Compound  Case  Functional  Remark  Result
elementary step CH3C(CH)CH2* → CH3C(CH)CH* + H* on Si-terminated MoSi2(10-11) (hexagonal phase)  -  RPBE//rev-vdW-DF2  -  reaction barrier measured from the adsorbed reactant 0.83 eV
reaction cod* → cyclo[CH2CH2CHCHCH2CHCHCH]* + H* on Al/Ir-terminated IrAl(110)  cod: 1,5-cyclooctadiene  optB88-vdW//rev-vdW-DF2  the same calculation in rev-vdW-DF2 missed its lab check  reaction barrier measured from the adsorbed reactant 0.88 eV; Ea,app (from the gas-phase reactant) -0.79 eV